Simulation summary

When monoclinic CeSr2Cs3O6 [C2/m] is calculated with HSE06, the calculated Eg is 0.40 eV.